Simulation summary

A Bi-for-Hf substitution in ordered Hf0.5Zr0.5O2 [P21] (alloy with ordered site occupancies) was studied in DD-RSH-CAM (remark: spin-orbit coupling matters here, and is left out; this method missed its lab check), where its (+/-) charge transition level above the VBM equals 2.66 eV and its (+/-) charge transition level below the CBM equals 4.06 eV.
Within transition-state theory on r2SCAN+rVV10, the reaction Se-Se + H2O → Se-OH + H-Se of one molecule with one Se-Se bond in As2Se3 (amorphous) (single 2.36 Å Se–Se bond, a low-TS choice, attacked Se linked to 1 Se and 1 As, leaving Se linked to 1 Se and 1 As at an angle of 99° to the bond) (remark: not checked against measurements; a learned potential made the glass; may be several orders of magnitude too high; a higher saddle may lie on the way; no tunnelling or back reaction) is found to have a base-10 logarithm of the unimolecular rate constant in s⁻¹ for reaction of the pre-reactive complex at 25 °C of -10.3 and a log10 of the reaction rate per bond in s⁻¹ at 25 °C, in equilibrium with the gas at 1 bar of -14.0.
Within HSE06 + transition-state theory with a kT/h prefactor, a near-interface Ga dangling bond backed by three N, Al2SiO5 on GaN(0001) (0.9 Å into the GaN from interface 1, the Ga face, (0001), of GaN against Al2SiO5, total charge 0, reaction: among the atoms of Ga• + H2, a step that breaks H-H and forms Ga-H) (remark: one path at one site in one model; a more direct path may be much lower; not checked against measurements) is found to have a lg(kf/s⁻¹), ZPE-corrected, at 125 °C of 7.4 and a lg(kf/s⁻¹), ZPE-corrected, at 400 °C of 9.9.
A surface Y atom (bonded to 6 O, and to Cl of the adsorbate; 1.5 Å below the adsorbate-free surface's top heavy atom; one of 4 alike) beside reacted HfCl4 (split into Cl3Hf (on O and Y) and Cl (on Y)) on hydroxylated bixbyite Y2O3(111), with 3.1 bridging OH per nm² (coverage 0.52 per nm²) was studied in r2SCAN on r2SCAN+rVV10 geometries (remark: other products may be lower), where its ground-state q_Bader(Y) equals 2.23 e, its QTAIM charge of Y in the presence of the core hole, including the hole's charge equals 2.54 e and its difference between the highest and lowest initial-state Y 3d5/2 shifts of like atoms equals 0.50 eV.
Within r2SCAN with HSE06 band edges, an Ir-for-La substitution in hexagonal lanthanum oxide [P-3m1] (remark: a further charge may be stable) is found to have a lower limit of the stable charge states of -4 e.
an isolated aluminum atom adsorbed on pristine monoclinic HfO2(-111) was studied in r2SCAN+rVV10 (remark: this method missed its lab check on barriers), where its Ea for hopping along the fast-diffusion direction equals 0.937 eV and its Ed (hopping, second easiest direction) equals 1.142 eV.
As on Si's site in beta-Si3N4 [P63/m] (charge -3, As relaxed off the site, like an interstitial beside a vacancy, no free-carrier scattering, 1e20 defects/cm³, 300 K, relaxation-time approximation) was studied in PBEsol (partly with r2SCAN force constants) + T-matrix and Boltzmann transport (remark: the same calculation in r2SCAN missed its lab check on dopants that give free carriers; the defect's scattering is probably a little low; this method makes the pure crystal's conductivity far too high), where its vibrational frequency below which modes carry 50% of the phonon heat flux equals 3.0 THz and its phonon MFP at 50% thermal conductivity accumulation equals 69 nm.
Within optB88-vdW//rev-vdW-DF2, Zn(C2H5)2(ads) → Zn(C2H5)(ads) + C2H5(ads) on Ni(111) (remark: the same calculation in rev-vdW-DF2 missed its lab check; it probably has a faster way to split; no saddle, as the path falls straight to the products) is found to have a proposed-path barrier height above the adsorbed initial state of 0.06 eV and a maximum energy along the proposed reaction path, relative to the gas-phase reactant of -1.13 eV.
Within r2SCAN-D4//ωB97X-D3(BJ), the gas-phase ligand exchange Ni(CH2CHCH2)Cp + SiF4 → NiCpF + SiF3CH2CHCH2 (remark: not checked against measurements; spin-contaminated) is found to have a 298 K enthalpy of the transition structure for elementary step 1 of 2 on the singlet PES relative to infinitely separated reactants of 127.7 kJ mol⁻¹.
Within HSE06 hybrid DFT, a H interstitial in alpha-calcium fluoride (μ_tot(q = +1) = 0 μB, μ_tot(q = 0) = 1 μB) (remark: one charge is never the lowest (negative U)) is found to have a (+/0) charge transition level above the VBM of 6.38 eV and a (+/0) charge transition level below the CBM of 3.06 eV.
Within r2SCAN with HSE06 band edges, interstitial N in InAlP2 [P-4m2] (remark: a lower state may be missing) is found to have an upper limit of the stable charge-state range of 1 e and a lower limit of the stable charge states of -1 e.
a single Mn atom adsorbed on Zn(0001) was studied in r2SCAN+rVV10 (remark: functionals disagree on its spin), where its closest Zn separation at the energetically most favourable adsorption site equals 2.60 Å, its height above the topmost atom of the clean surface at the most stable adsorption site equals 2.04 Å, its Bader charge at the lowest-energy site equals 0.38 e and its unsigned Hirshfeld spin moment of the adatom in its ground-state adsorption site equals 5.19 Bohr magnetons.
Within r2SCAN with semicore states, an O atom (bonded to 1 In, 1 Ga and 1 Zn at 1.82 to 2.24 Å) in amorphous In-Ga-Zn-O (In:Ga:Zn = 1:3:2) (melt-quench model no. 6, without defects) (remark: such values missed their lab check; a learned potential made the glass) is found to have a nuclear quadrupole coupling constant C_Q of ¹⁷O of 2.73 MHz.
MoO2Br2(a) → MoO2Br(a) + Br(a) on the Mo(321) surface with a preadsorbed bromine density of 6.3 atoms/nm² (periodic surface cell of 1.11 square nanometres) was studied in harmonic transition-state theory on RPBE//rev-vdW-DF2 (remark: the layer rearranges into a higher form than its reference, and a lower one may exist; the saddle has no imaginary mode on a rigid slab; may be too fast, as any rise to the separated fragments isn't counted), where its base-10 logarithm of the forward reaction rate constant in s⁻¹ at 200 °C equals 8.1, its base-10 logarithm of the forward reaction rate constant in s⁻¹ at 300 °C equals 8.8 and its base-10 logarithm of the forward reaction rate constant in s⁻¹ at 400 °C equals 9.4.
the gas-phase reaction RuH2(PF3)4 → RuH2(PF3)3 + PF3 was studied in a collision-limit estimate on ωB97M-V//PBE0-D3(BJ) (remark: not checked against measurements), where its log10 of an upper bound on the high-pressure rate constant in s⁻¹ at 200 °C equals -0.8, its log10 of an upper bound on the high-pressure rate constant in s⁻¹ at 300 °C equals 2.8 and its log10 of an upper bound on the high-pressure rate constant in s⁻¹ at 400 °C equals 5.2.
an orthorhombic (Pca2_1) ZrO2(001) ferroelectric capacitor with W(110) electrodes at zero bias (8 cation planes thick, bcc W strained to fit the film, abrupt single-domain model, polarization counted from cubic fluorite, with 1/2 F added for each outermost cation at its top interface, polarized away from the top interface, planes counted from the interface that the polarization points away from) was studied in r2SCAN+rVV10 (remark: not checked against measurements), where its out-of-plane polar cation–anion displacement in cation layer 2 equals 0.30 Å, its out-of-plane polar cation–anion displacement in cation layer 3 equals 0.32 Å, its out-of-plane polar cation–anion displacement in cation layer 4 equals 0.32 Å, its out-of-plane polar cation–anion displacement in cation layer 5 equals 0.32 Å, its out-of-plane polar cation–anion displacement in cation layer 6 equals 0.33 Å and its out-of-plane polar cation–anion displacement in cation layer 7 equals 0.33 Å.